{"formula": "monoclinic HfZrGe2O8", "sg": "Cm", "xc": "PBEsol", "enthalpy of mixing ΔH_mix from the C2/m end members ZrGeO4 and HfGeO4 [meV per atom]": 0.093}